DFT results

Formula	Space group	Method	Remark	Relative energy vs. the Ia3̄ polymorph [meV per atom]
diindium trioxide	#62	DFT (LDA)	doubtful: it includes the strain energy of another functional's geometry	208.6
La2O3	R-3c	DFT (PBE)	-	55.63